Relaxed structures from a DFT study of In at the coincidence interface of Mo(110) with Si-terminated 3C-SiC(111)

They can include metastable forms and reference structures, such as a clean host or a free molecule. Learned potentials proposed many of the starting structures, and made any amorphous part.

A periodic cell (C40InMo69Si40), relaxed in r2SCAN with the first 32 atoms held:
150
Lattice="-2.7286 7.7175 0 -10.9142 0 0 0.1092 -0.5503 23.1472" pbc="T T T"
Si -10.949 0.038 20.033
Si -5.492 0.038 20.033
Si -10.917 6.227 20.016
Si -5.46 6.227 20.016
Si -8.182 1.572 20.094
Si -2.725 1.572 20.094
Si -10.912 3.148 20.081
Si -5.455 3.148 20.081
Si -8.202 4.701 20.083
Si -2.745 4.701 20.083
C -7.278 0.025 20.551
C -1.821 0.025 20.551
C -10.006 4.699 20.576
C -4.549 4.699 20.576
C -12.711 6.24 20.667
C -7.254 6.24 20.667
C -10.028 1.592 20.796
C -4.571 1.592 20.796
C -7.26 3.145 20.77
C -1.803 3.145 20.77
Mo -10.318 -0.107 22.623
Mo -4.861 -0.107 22.623
Mo -8.581 2.448 22.64
Mo -3.124 2.448 22.64
Mo -12.339 5.031 22.587
Mo -6.882 5.031 22.587
Mo -7.63 -0.115 22.688
Mo -2.173 -0.115 22.688
Mo -11.343 2.441 22.689
Mo -5.886 2.441 22.689
Mo -9.587 5.02 22.696
Mo -4.13 5.02 22.696
Mo -9.61 1.703 1.72
Mo -6.873 1.72 1.684
Mo -4.153 1.704 1.721
Mo -1.419 1.72 1.686
Mo -10.55 4.268 1.672
Mo -7.819 4.289 1.714
Mo -5.093 4.268 1.676
Mo -2.361 4.291 1.71
Mo -11.46 6.841 1.715
Mo -6.003 6.839 1.714
Mo -8.699 6.86 1.723
Mo -3.244 6.858 1.724
Mo -10.547 0.413 3.925
Mo -7.82 0.413 3.943
Mo -5.089 0.416 3.919
Mo -2.351 0.406 3.941
Mo -11.447 2.986 3.926
Mo -8.707 2.979 3.931
Mo -5.996 2.986 3.925
Mo -3.257 2.99 3.915
Mo -6.884 5.547 3.925
Mo -12.351 5.551 3.927
Mo -9.634 5.562 3.93
Mo -4.177 5.57 3.947
Mo -9.655 1.704 6.148
Mo -4.183 1.721 6.12
Mo -1.445 1.705 6.142
Mo -10.524 4.258 6.146
Mo -11.475 6.849 6.145
Mo -8.742 6.796 6.084
Mo -3.254 6.836 6.14
Mo -6.892 1.687 6.188
Mo -7.81 4.238 6.152
Mo -5.056 4.258 6.153
Mo -2.349 4.265 6.152
Mo -6.011 6.844 6.154
Mo -2.402 0.439 8.344
In -5.208 0.311 8.442
Mo -10.653 0.403 8.425
Mo -8.047 0.437 8.416
Mo -11.405 2.979 8.41
Mo -8.746 2.986 8.418
Mo -5.943 3.008 8.437
Mo -3.268 2.981 8.424
Mo -12.303 5.447 8.4
Mo -6.822 5.393 8.401
Mo -9.569 5.607 8.405
Mo -4.101 5.61 8.413
Mo -7.18 -0.075 10.643
Mo -1.664 -0.054 10.628
Mo -9.949 1.636 10.633
Mo -1.873 3.22 10.63
Mo -7.35 3.255 10.639
Mo -10.201 4.627 10.603
Mo -4.715 4.635 10.618
Mo -12.904 6.293 10.637
Mo -7.402 6.26 10.647
Mo -4.485 1.685 10.707
Si -5.497 0.07 12.55
Si -8.223 1.599 12.519
Si -2.758 1.6 12.529
Si -10.978 3.148 12.527
Si -5.531 3.154 12.538
Si -8.265 4.709 12.529
Si -2.803 4.7 12.525
Si -10.976 6.24 12.526
Si -5.519 6.242 12.525
Si -10.955 0.069 12.561
C -10.043 1.61 13.14
C -4.585 1.615 13.141
C -7.332 3.154 13.146
C -1.865 3.151 13.148
C -10.064 4.692 13.15
C -7.316 0.066 13.163
C -1.858 0.063 13.161
C -4.606 4.693 13.151
C -12.78 6.237 13.164
C -7.322 6.244 13.174
Si -7.309 0.059 15.047
Si -1.853 0.058 15.049
Si -10.038 1.606 15.04
Si -4.58 1.61 15.037
Si -7.317 3.145 15.04
Si -1.856 3.146 15.041
Si -10.042 4.69 15.041
Si -4.585 4.691 15.043
Si -12.763 6.23 15.049
Si -7.307 6.232 15.053
C -9.12 0.066 15.641
C -3.663 0.068 15.641
C -6.395 1.604 15.646
C -0.938 1.602 15.648
C -9.126 3.148 15.649
C -3.667 3.149 15.649
C -11.85 4.681 15.643
C -6.394 4.681 15.643
C -9.119 6.23 15.648
C -3.66 6.23 15.648
Si -9.11 0.058 17.541
Si -3.653 0.059 17.541
Si -11.842 4.68 17.544
Si -6.385 4.68 17.544
Si -6.391 1.601 17.555
Si -0.934 1.601 17.556
Si -9.119 3.146 17.56
Si -3.661 3.147 17.56
Si -9.115 6.222 17.551
Si -3.657 6.222 17.551
C -10.913 0.058 18.144
C -5.456 0.058 18.144
C -10.934 6.225 18.115
C -5.477 6.225 18.114
C -8.21 1.611 18.174
C -2.753 1.611 18.175
C -10.934 3.13 18.171
C -5.476 3.13 18.171
C -8.183 4.679 18.164
C -2.726 4.68 18.164

A periodic cell (C40InMo69Si40), relaxed in r2SCAN with the first 32 atoms held:
150
Lattice="-2.7286 7.7175 0 -10.9142 0 0 0.1092 -0.5503 23.1472" pbc="T T T"
Si -10.949 0.038 20.033
Si -5.492 0.038 20.033
Si -10.917 6.227 20.016
Si -5.46 6.227 20.016
Si -8.182 1.572 20.094
Si -2.725 1.572 20.094
Si -10.912 3.148 20.081
Si -5.455 3.148 20.081
Si -8.202 4.701 20.083
Si -2.745 4.701 20.083
C -7.278 0.025 20.551
C -1.821 0.025 20.551
C -10.006 4.699 20.576
C -4.549 4.699 20.576
C -12.711 6.24 20.667
C -7.254 6.24 20.667
C -10.028 1.592 20.796
C -4.571 1.592 20.796
C -7.26 3.145 20.77
C -1.803 3.145 20.77
Mo -10.318 -0.107 22.623
Mo -4.861 -0.107 22.623
Mo -8.581 2.448 22.64
Mo -3.124 2.448 22.64
Mo -12.339 5.031 22.587
Mo -6.882 5.031 22.587
Mo -7.63 -0.115 22.688
Mo -2.173 -0.115 22.688
Mo -11.343 2.441 22.689
Mo -5.886 2.441 22.689
Mo -9.587 5.02 22.696
Mo -4.13 5.02 22.696
Mo -9.6 1.712 1.722
Mo -6.866 1.727 1.687
Mo -4.146 1.711 1.722
Mo -1.409 1.727 1.684
Mo -10.547 4.277 1.673
Mo -7.813 4.297 1.712
Mo -5.088 4.276 1.674
Mo -2.358 4.295 1.712
Mo -11.456 6.845 1.712
Mo -5.994 6.847 1.718
Mo -8.696 6.865 1.724
Mo -3.237 6.869 1.722
Mo -10.532 0.429 3.928
Mo -7.799 0.42 3.943
Mo -5.069 0.426 3.925
Mo -11.439 3.002 3.923
Mo -8.707 3.002 3.913
Mo -5.983 3.002 3.92
Mo -3.243 3 3.917
Mo -12.336 5.569 3.928
Mo -6.878 5.568 3.922
Mo -4.15 5.585 3.936
Mo -2.347 0.43 3.957
Mo -9.606 5.58 3.95
Mo -9.645 1.727 6.139
Mo -6.904 1.692 6.109
Mo -1.422 1.726 6.137
Mo -10.505 4.282 6.142
Mo -5.026 4.315 6.106
Mo -8.7 6.844 6.136
Mo -11.441 6.863 6.144
Mo -5.969 6.874 6.136
Mo -4.193 1.738 6.168
Mo -7.781 4.273 6.172
Mo -2.324 4.29 6.156
Mo -3.234 6.866 6.152
Mo -5.087 0.299 8.428
Mo -10.581 0.406 8.428
Mo -7.87 0.486 8.354
Mo -2.4 0.499 8.357
Mo -11.381 2.997 8.403
Mo -8.756 2.997 8.434
Mo -3.172 3.022 8.427
Mo -12.257 5.522 8.395
Mo -6.822 5.55 8.383
Mo -9.565 5.612 8.405
Mo -4.087 5.639 8.418
In -5.916 2.937 8.462
Mo -7.134 -0.116 10.622
Mo -1.693 -0.087 10.634
Mo -9.985 1.637 10.634
Mo -4.436 1.578 10.612
Mo -1.868 3.182 10.634
Mo -10.209 4.618 10.608
Mo -4.698 4.613 10.638
Mo -7.465 6.266 10.645
Mo -7.433 3.229 10.7
Mo -12.938 6.268 10.656
Si -8.237 1.574 12.518
Si -2.774 1.575 12.529
Si -10.992 3.127 12.538
Si -5.536 3.12 12.521
Si -8.284 4.687 12.543
Si -2.814 4.674 12.526
Si -10.99 6.222 12.525
Si -5.534 6.218 12.524
Si -10.97 0.052 12.567
Si -5.508 0.055 12.555
C -10.055 1.591 13.146
C -4.598 1.592 13.143
C -7.338 3.129 13.15
C -4.619 4.666 13.147
C -7.33 0.043 13.157
C -1.873 0.04 13.166
C -1.879 3.127 13.152
C -10.081 4.672 13.157
C -12.793 6.216 13.165
C -7.337 6.222 13.168
Si -7.32 0.043 15.046
Si -10.048 1.59 15.044
Si -4.592 1.591 15.041
Si -7.328 3.129 15.037
Si -1.868 3.129 15.043
Si -10.055 4.674 15.048
Si -4.595 4.673 15.039
Si -12.774 6.213 15.05
Si -1.864 0.041 15.052
Si -7.317 6.214 15.051
C -9.13 0.05 15.641
C -3.674 0.051 15.643
C -6.407 1.588 15.647
C -3.678 3.133 15.65
C -11.862 4.666 15.646
C -6.403 4.665 15.641
C -9.128 6.216 15.648
C -3.67 6.213 15.647
C -0.948 1.587 15.65
C -9.136 3.133 15.652
Si -9.116 0.048 17.541
Si -3.66 0.049 17.542
Si -11.849 4.671 17.546
Si -6.391 4.671 17.543
Si -6.398 1.592 17.556
Si -0.941 1.591 17.558
Si -9.125 3.137 17.562
Si -3.668 3.137 17.561
Si -9.12 6.214 17.551
Si -3.663 6.212 17.55
C -10.918 0.05 18.144
C -5.461 0.051 18.144
C -10.939 6.217 18.115
C -5.481 6.217 18.114
C -8.216 1.602 18.175
C -2.759 1.603 18.175
C -10.939 3.122 18.172
C -5.482 3.122 18.171
C -8.188 4.672 18.164
C -2.732 4.671 18.164

A periodic cell (C40InMo69Si40), relaxed in r2SCAN with the first 32 atoms held:
150
Lattice="-2.7286 7.7175 0 -10.9142 0 0 0.1092 -0.5503 23.1472" pbc="T T T"
Si -10.949 0.038 20.033
Si -5.492 0.038 20.033
Si -10.917 6.227 20.016
Si -5.46 6.227 20.016
Si -8.182 1.572 20.094
Si -2.725 1.572 20.094
Si -10.912 3.148 20.081
Si -5.455 3.148 20.081
Si -8.202 4.701 20.083
Si -2.745 4.701 20.083
C -7.278 0.025 20.551
C -1.821 0.025 20.551
C -10.006 4.699 20.576
C -4.549 4.699 20.576
C -12.711 6.24 20.667
C -7.254 6.24 20.667
C -10.028 1.592 20.796
C -4.571 1.592 20.796
C -7.26 3.145 20.77
C -1.803 3.145 20.77
Mo -10.318 -0.107 22.623
Mo -4.861 -0.107 22.623
Mo -8.581 2.448 22.64
Mo -3.124 2.448 22.64
Mo -12.339 5.031 22.587
Mo -6.882 5.031 22.587
Mo -7.63 -0.115 22.688
Mo -2.173 -0.115 22.688
Mo -11.343 2.441 22.689
Mo -5.886 2.441 22.689
Mo -9.587 5.02 22.696
Mo -4.13 5.02 22.696
Mo -9.604 1.709 1.713
Mo -6.866 1.726 1.675
Mo -4.14 1.71 1.712
Mo -1.409 1.726 1.68
Mo -10.544 4.274 1.666
Mo -7.812 4.296 1.703
Mo -5.088 4.272 1.67
Mo -2.355 4.298 1.712
Mo -11.456 6.843 1.705
Mo -5.992 6.845 1.711
Mo -8.69 6.864 1.715
Mo -3.241 6.862 1.717
Mo -10.534 0.426 3.915
Mo -7.797 0.42 3.916
Mo -5.069 0.423 3.914
Mo -2.341 0.422 3.946
Mo -11.443 2.999 3.911
Mo -8.701 3.003 3.904
Mo -5.963 3.002 3.911
Mo -3.245 2.997 3.913
Mo -12.337 5.556 3.915
Mo -9.614 5.575 3.929
Mo -6.87 5.564 3.911
Mo -4.152 5.582 3.94
Mo -9.662 1.738 6.103
Mo -6.883 1.723 6.095
Mo -1.425 1.716 6.146
Mo -10.504 4.276 6.144
Mo -7.779 4.266 6.135
Mo -5.047 4.273 6.142
Mo -8.668 6.832 6.107
Mo -11.445 6.862 6.101
Mo -5.974 6.856 6.134
Mo -3.239 6.853 6.146
Mo -4.174 1.718 6.151
Mo -2.327 4.273 6.157
Mo -7.882 0.501 8.078
Mo -10.578 0.397 8.425
Mo -5.089 0.391 8.353
Mo -2.421 0.457 8.367
Mo -11.389 2.975 8.432
Mo -8.694 2.987 8.402
Mo -5.922 2.958 8.424
Mo -3.243 3.004 8.416
Mo -12.236 5.506 8.409
Mo -6.811 5.467 8.402
Mo -9.518 5.558 8.355
Mo -4.086 5.617 8.402
In -7.23 -0.165 10.479
Mo -1.62 -0.043 10.634
Mo -9.975 1.648 10.634
Mo -4.516 1.649 10.637
Mo -1.904 3.16 10.641
Mo -7.348 3.305 10.641
Mo -10.193 4.599 10.632
Mo -4.716 4.638 10.608
Mo -13.002 6.194 10.645
Mo -7.369 6.312 10.667
Si -8.249 1.607 12.548
Si -2.78 1.584 12.529
Si -11.005 3.128 12.536
Si -5.541 3.139 12.524
Si -8.273 4.711 12.527
Si -5.517 6.235 12.52
Si -10.955 0.057 12.569
Si -5.515 0.066 12.592
Si -2.826 4.671 12.55
Si -11.011 6.207 12.581
C -7.344 0.059 13.199
C -1.866 0.054 13.165
C -10.06 1.603 13.159
C -4.603 1.609 13.151
C -1.887 3.132 13.163
C -7.343 3.154 13.151
C -10.074 4.675 13.157
C -4.625 4.677 13.159
C -12.803 6.217 13.189
C -7.333 6.24 13.173
Si -4.592 1.604 15.049
Si -7.324 3.141 15.044
Si -4.598 4.682 15.049
Si -7.325 0.053 15.076
Si -1.863 0.051 15.053
Si -10.049 1.597 15.054
Si -1.869 3.135 15.052
Si -10.048 4.678 15.051
Si -12.779 6.22 15.069
Si -7.315 6.225 15.055
C -3.673 0.061 15.645
C -11.858 4.671 15.65
C -6.404 4.676 15.649
C -9.136 0.057 15.659
C -6.405 1.601 15.659
C -0.949 1.594 15.657
C -9.133 3.138 15.657
C -3.678 3.143 15.658
C -9.125 6.22 15.656
C -3.674 6.222 15.656
Si -3.659 0.055 17.544
Si -11.847 4.675 17.549
Si -6.392 4.676 17.548
Si -9.119 0.053 17.551
Si -6.397 1.599 17.563
Si -0.941 1.595 17.562
Si -9.123 3.141 17.565
Si -3.668 3.143 17.566
Si -9.119 6.216 17.556
Si -3.665 6.218 17.556
C -10.92 0.054 18.149
C -5.461 0.055 18.145
C -10.938 6.22 18.118
C -5.483 6.222 18.117
C -8.215 1.607 18.179
C -2.759 1.607 18.177
C -10.938 3.125 18.174
C -5.481 3.128 18.175
C -8.188 4.675 18.167
C -2.731 4.676 18.166

A periodic cell (C40InMo69Si40), relaxed in r2SCAN with the first 32 atoms held:
150
Lattice="-2.7286 7.7175 0 -10.9142 0 0 0.1092 -0.5503 23.1472" pbc="T T T"
Si -10.949 0.038 20.033
Si -5.492 0.038 20.033
Si -10.917 6.227 20.016
Si -5.46 6.227 20.016
Si -8.182 1.572 20.094
Si -2.725 1.572 20.094
Si -10.912 3.148 20.081
Si -5.455 3.148 20.081
Si -8.202 4.701 20.083
Si -2.745 4.701 20.083
C -7.278 0.025 20.551
C -1.821 0.025 20.551
C -10.006 4.699 20.576
C -4.549 4.699 20.576
C -12.711 6.24 20.667
C -7.254 6.24 20.667
C -10.028 1.592 20.796
C -4.571 1.592 20.796
C -7.26 3.145 20.77
C -1.803 3.145 20.77
Mo -10.318 -0.107 22.623
Mo -4.861 -0.107 22.623
Mo -8.581 2.448 22.64
Mo -3.124 2.448 22.64
Mo -12.339 5.031 22.587
Mo -6.882 5.031 22.587
Mo -7.63 -0.115 22.688
Mo -2.173 -0.115 22.688
Mo -11.343 2.441 22.689
Mo -5.886 2.441 22.689
Mo -9.587 5.02 22.696
Mo -4.13 5.02 22.696
Mo -9.607 1.709 1.72
Mo -6.868 1.727 1.682
Mo -4.149 1.711 1.721
Mo -1.413 1.725 1.682
Mo -10.549 4.277 1.669
Mo -7.814 4.293 1.711
Mo -5.092 4.278 1.673
Mo -2.355 4.294 1.71
Mo -11.455 6.845 1.714
Mo -5.999 6.847 1.715
Mo -8.696 6.864 1.726
Mo -3.238 6.863 1.723
Mo -10.527 0.425 3.921
Mo -7.801 0.422 3.946
Mo -5.084 0.431 3.924
Mo -2.344 0.42 3.933
Mo -11.437 3 3.918
Mo -8.707 3.003 3.912
Mo -5.976 2.993 3.94
Mo -3.256 3 3.914
Mo -12.342 5.565 3.933
Mo -9.615 5.58 3.941
Mo -6.886 5.564 3.92
Mo -4.154 5.573 3.935
Mo -9.628 1.722 6.14
Mo -6.899 1.727 6.137
Mo -1.409 1.748 6.097
Mo -10.503 4.278 6.149
Mo -5.055 4.267 6.135
Mo -6.003 6.832 6.089
Mo -11.425 6.859 6.135
Mo -4.15 1.706 6.182
Mo -7.804 4.277 6.159
Mo -2.328 4.279 6.151
Mo -8.714 6.854 6.154
Mo -3.247 6.854 6.152
Mo -10.522 0.384 8.396
Mo -7.898 0.479 8.367
In -2.454 0.482 8.372
Mo -11.408 2.965 8.422
Mo -8.715 3.013 8.417
Mo -5.973 3.001 8.411
Mo -3.288 3.096 8.444
Mo -12.269 5.486 8.386
Mo -6.807 5.506 8.396
Mo -9.566 5.617 8.416
Mo -4.079 5.586 8.387
Mo -5.225 0.418 8.453
Mo -9.938 1.64 10.618
Mo -4.578 1.685 10.628
Mo -7.356 3.21 10.638
Mo -1.9 3.245 10.641
Mo -10.2 4.619 10.616
Mo -4.743 4.637 10.624
Mo -12.94 6.298 10.64
Mo -7.509 6.258 10.648
Mo -7.138 -0.071 10.65
Mo -1.601 -0.156 10.772
Si -8.231 1.596 12.528
Si -2.78 1.59 12.498
Si -10.994 3.133 12.53
Si -5.538 3.136 12.537
Si -8.278 4.688 12.535
Si -2.816 4.697 12.533
Si -10.984 6.224 12.53
Si -5.546 6.217 12.537
Si -10.936 0.066 12.6
Si -5.51 0.063 12.566
C -1.871 0.053 13.147
C -4.596 1.601 13.145
C -1.882 3.14 13.146
C -7.33 0.055 13.162
C -10.045 1.61 13.155
C -7.336 3.143 13.154
C -10.074 4.674 13.153
C -4.617 4.676 13.156
C -12.779 6.224 13.18
C -7.341 6.225 13.172
Si -1.86 0.048 15.035
Si -7.319 0.051 15.049
Si -4.586 1.598 15.04
Si -7.321 3.138 15.045
Si -1.867 3.135 15.037
Si -10.05 4.68 15.045
Si -4.592 4.679 15.046
Si -10.042 1.602 15.052
Si -12.767 6.219 15.06
Si -7.316 6.221 15.053
C -9.126 0.059 15.647
C -3.667 0.057 15.638
C -6.402 1.594 15.649
C -0.947 1.593 15.645
C -11.857 4.669 15.647
C -6.4 4.673 15.646
C -9.126 6.222 15.648
C -3.667 6.222 15.646
C -9.13 3.142 15.656
C -3.674 3.139 15.652
Si -9.114 0.053 17.545
Si -3.656 0.053 17.539
Si -11.846 4.673 17.546
Si -6.389 4.675 17.546
Si -6.395 1.595 17.557
Si -0.94 1.594 17.555
Si -9.122 3.142 17.564
Si -3.665 3.141 17.561
Si -9.119 6.217 17.552
Si -3.662 6.218 17.55
C -10.917 0.054 18.144
C -5.458 0.053 18.143
C -10.937 6.22 18.116
C -5.48 6.221 18.115
C -8.213 1.607 18.176
C -2.757 1.606 18.175
C -10.938 3.124 18.172
C -5.48 3.125 18.172
C -8.186 4.676 18.165
C -2.73 4.675 18.164

A periodic cell (C40InMo69Si40), relaxed in r2SCAN with the first 32 atoms held:
150
Lattice="-2.7286 7.7175 0 -10.9142 0 0 0.1092 -0.5503 23.1472" pbc="T T T"
Si -10.949 0.038 20.033
Si -5.492 0.038 20.033
Si -10.917 6.227 20.016
Si -5.46 6.227 20.016
Si -8.182 1.572 20.094
Si -2.725 1.572 20.094
Si -10.912 3.148 20.081
Si -5.455 3.148 20.081
Si -8.202 4.701 20.083
Si -2.745 4.701 20.083
C -7.278 0.025 20.551
C -1.821 0.025 20.551
C -10.006 4.699 20.576
C -4.549 4.699 20.576
C -12.711 6.24 20.667
C -7.254 6.24 20.667
C -10.028 1.592 20.796
C -4.571 1.592 20.796
C -7.26 3.145 20.77
C -1.803 3.145 20.77
Mo -10.318 -0.107 22.623
Mo -4.861 -0.107 22.623
Mo -8.581 2.448 22.64
Mo -3.124 2.448 22.64
Mo -12.339 5.031 22.587
Mo -6.882 5.031 22.587
Mo -7.63 -0.115 22.688
Mo -2.173 -0.115 22.688
Mo -11.343 2.441 22.689
Mo -5.886 2.441 22.689
Mo -9.587 5.02 22.696
Mo -4.13 5.02 22.696
Mo -9.613 1.708 1.712
Mo -6.873 1.725 1.676
Mo -4.152 1.71 1.713
Mo -1.419 1.726 1.677
Mo -10.555 4.276 1.667
Mo -7.818 4.296 1.703
Mo -5.094 4.277 1.667
Mo -2.362 4.294 1.705
Mo -11.462 6.844 1.705
Mo -6.004 6.847 1.704
Mo -8.701 6.864 1.719
Mo -3.245 6.864 1.723
Mo -10.548 0.423 3.914
Mo -7.818 0.425 3.936
Mo -5.081 0.424 3.91
Mo -2.35 0.421 3.936
Mo -11.453 2.998 3.92
Mo -8.719 3 3.898
Mo -5.988 2.997 3.913
Mo -3.256 3.004 3.909
Mo -12.353 5.571 3.919
Mo -9.632 5.585 3.925
Mo -6.883 5.564 3.922
Mo -4.167 5.585 3.932
Mo -9.658 1.723 6.127
Mo -6.897 1.712 6.104
Mo -4.17 1.709 6.123
Mo -1.452 1.716 6.14
Mo -10.538 4.289 6.11
Mo -7.822 4.285 6.11
Mo -5.054 4.268 6.133
Mo -11.456 6.867 6.138
Mo -8.718 6.855 6.126
Mo -6.005 6.861 6.14
Mo -2.352 4.279 6.153
Mo -3.263 6.855 6.156
Mo -8.802 2.974 8.236
Mo -7.907 0.465 8.349
Mo -5.914 2.992 8.256
Mo -6.835 5.516 8.335
Mo -10.621 0.394 8.448
Mo -5.173 0.427 8.402
Mo -2.46 0.477 8.395
Mo -11.42 2.985 8.399
Mo -3.277 3.014 8.405
Mo -12.287 5.495 8.39
Mo -9.555 5.618 8.381
Mo -4.11 5.644 8.43
In -7.4 3.353 10.466
Mo -7.167 -0.168 10.629
Mo -9.937 1.609 10.634
Mo -4.452 1.601 10.614
Mo -1.86 3.149 10.622
Mo -10.218 4.638 10.604
Mo -4.697 4.589 10.635
Mo -7.4 6.389 10.617
Mo -1.639 -0.015 10.656
Mo -12.93 6.221 10.651
Si -5.506 0.07 12.545
Si -2.758 1.582 12.536
Si -10.969 3.122 12.527
Si -2.799 4.668 12.53
Si -10.985 6.217 12.541
Si -5.5 6.221 12.512
Si -10.94 0.046 12.568
Si -8.224 1.587 12.55
Si -5.52 3.13 12.566
Si -8.257 4.715 12.584
C -7.319 0.045 13.164
C -1.85 0.043 13.165
C -10.038 1.59 13.156
C -4.583 1.595 13.152
C -7.329 3.139 13.206
C -1.857 3.128 13.154
C -10.059 4.672 13.158
C -4.597 4.673 13.158
C -12.777 6.209 13.176
C -7.311 6.241 13.164
Si -1.854 3.131 15.046
Si -4.583 4.679 15.048
Si -7.308 0.044 15.053
Si -1.849 0.045 15.05
Si -10.037 1.593 15.052
Si -4.58 1.592 15.05
Si -7.315 3.133 15.08
Si -10.042 4.673 15.054
Si -12.763 6.214 15.056
Si -7.299 6.225 15.054
C -9.119 0.052 15.646
C -3.658 0.057 15.648
C -11.85 4.667 15.65
C -9.113 6.217 15.648
C -6.393 1.585 15.664
C -0.938 1.589 15.655
C -9.13 3.135 15.67
C -3.667 3.136 15.653
C -6.389 4.676 15.657
C -3.659 6.218 15.652
Si -9.109 0.05 17.544
Si -3.651 0.051 17.546
Si -11.842 4.672 17.549
Si -6.39 1.59 17.565
Si -0.934 1.593 17.56
Si -9.122 3.139 17.571
Si -3.661 3.14 17.563
Si -6.383 4.677 17.551
Si -9.112 6.214 17.553
Si -3.656 6.216 17.554
C -5.453 0.05 18.148
C -10.912 0.052 18.146
C -10.932 6.218 18.116
C -5.474 6.221 18.119
C -8.21 1.603 18.179
C -2.753 1.605 18.177
C -10.936 3.123 18.177
C -5.476 3.124 18.174
C -8.182 4.673 18.168
C -2.726 4.674 18.166

A periodic cell (C40InMo69Si40), relaxed in r2SCAN with the first 32 atoms held:
150
Lattice="-2.7286 7.7175 0 -10.9142 0 0 0.1092 -0.5503 23.1472" pbc="T T T"
Si -10.949 0.038 20.033
Si -5.492 0.038 20.033
Si -10.917 6.227 20.016
Si -5.46 6.227 20.016
Si -8.182 1.572 20.094
Si -2.725 1.572 20.094
Si -10.912 3.148 20.081
Si -5.455 3.148 20.081
Si -8.202 4.701 20.083
Si -2.745 4.701 20.083
C -7.278 0.025 20.551
C -1.821 0.025 20.551
C -10.006 4.699 20.576
C -4.549 4.699 20.576
C -12.711 6.24 20.667
C -7.254 6.24 20.667
C -10.028 1.592 20.796
C -4.571 1.592 20.796
C -7.26 3.145 20.77
C -1.803 3.145 20.77
Mo -10.318 -0.107 22.623
Mo -4.861 -0.107 22.623
Mo -8.581 2.448 22.64
Mo -3.124 2.448 22.64
Mo -12.339 5.031 22.587
Mo -6.882 5.031 22.587
Mo -7.63 -0.115 22.688
Mo -2.173 -0.115 22.688
Mo -11.343 2.441 22.689
Mo -5.886 2.441 22.689
Mo -9.587 5.02 22.696
Mo -4.13 5.02 22.696
Mo -9.606 1.708 1.717
Mo -6.871 1.727 1.686
Mo -4.149 1.71 1.721
Mo -1.413 1.729 1.683
Mo -10.546 4.277 1.673
Mo -7.814 4.296 1.712
Mo -5.091 4.275 1.674
Mo -2.358 4.294 1.713
Mo -11.459 6.846 1.713
Mo -6 6.845 1.716
Mo -8.699 6.865 1.724
Mo -3.242 6.862 1.726
Mo -10.538 0.426 3.925
Mo -7.801 0.421 3.949
Mo -5.082 0.432 3.923
Mo -2.344 0.424 3.941
Mo -11.44 2.995 3.923
Mo -8.713 2.998 3.906
Mo -5.981 2.998 3.928
Mo -3.258 3.004 3.93
Mo -12.339 5.566 3.928
Mo -9.626 5.584 3.936
Mo -6.883 5.566 3.918
Mo -4.157 5.576 3.941
Mo -6.904 1.713 6.137
Mo -4.181 1.73 6.142
Mo -1.433 1.718 6.144
Mo -10.514 4.272 6.132
Mo -7.829 4.25 6.116
Mo -2.335 4.266 6.15
Mo -11.461 6.864 6.138
Mo -5.969 6.887 6.103
Mo -3.233 6.853 6.149
Mo -9.638 1.721 6.153
Mo -5.078 4.286 6.182
Mo -8.701 6.858 6.152
Mo -10.589 0.413 8.43
Mo -5.143 0.42 8.403
Mo -7.894 0.453 8.374
Mo -2.44 0.459 8.368
Mo -5.922 2.876 8.447
Mo -11.4 2.969 8.409
Mo -8.709 2.999 8.414
Mo -3.235 2.981 8.417
Mo -12.258 5.475 8.39
In -6.768 5.48 8.417
Mo -9.602 5.635 8.395
Mo -3.992 5.611 8.431
Mo -7.125 -0.083 10.649
Mo -1.654 -0.099 10.634
Mo -9.963 1.621 10.625
Mo -4.481 1.633 10.632
Mo -7.334 3.131 10.627
Mo -1.874 3.173 10.644
Mo -10.207 4.61 10.598
Mo -4.637 4.58 10.617
Mo -12.892 6.28 10.644
Mo -7.564 6.33 10.782
Si -8.228 1.589 12.529
Si -2.766 1.578 12.525
Si -10.984 3.127 12.533
Si -5.528 3.13 12.532
Si -8.27 4.67 12.526
Si -2.806 4.683 12.524
Si -10.971 6.22 12.529
Si -5.522 6.223 12.502
Si -10.955 0.054 12.566
Si -5.511 0.08 12.606
C -10.047 1.595 13.146
C -1.872 3.131 13.147
C -4.611 4.676 13.146
C -1.862 0.046 13.158
C -7.329 0.052 13.174
C -4.585 1.605 13.156
C -7.328 3.133 13.157
C -10.068 4.667 13.152
C -12.777 6.219 13.164
C -7.326 6.219 13.156
Si -1.857 0.045 15.045
Si -10.043 1.594 15.045
Si -7.318 3.135 15.044
Si -1.861 3.133 15.04
Si -10.046 4.675 15.044
Si -4.589 4.68 15.037
Si -12.765 6.217 15.05
Si -7.31 6.219 15.037
Si -7.318 0.048 15.059
Si -4.582 1.6 15.051
C -9.126 0.054 15.646
C -3.667 0.054 15.639
C -0.943 1.591 15.648
C -11.854 4.669 15.644
C -6.397 4.673 15.64
C -9.12 6.218 15.645
C -3.663 6.219 15.645
C -6.399 1.593 15.654
C -9.129 3.136 15.653
C -3.671 3.141 15.652
Si -9.114 0.051 17.544
Si -3.656 0.05 17.54
Si -11.845 4.673 17.545
Si -6.387 4.675 17.542
Si -9.115 6.215 17.55
Si -3.659 6.216 17.55
Si -6.393 1.595 17.559
Si -0.938 1.594 17.557
Si -9.121 3.139 17.562
Si -3.663 3.141 17.562
C -10.916 0.052 18.145
C -5.457 0.052 18.144
C -10.935 6.219 18.115
C -5.478 6.219 18.114
C -8.213 1.605 18.176
C -2.756 1.605 18.174
C -10.936 3.124 18.172
C -5.479 3.125 18.172
C -8.185 4.674 18.164
C -2.728 4.675 18.165
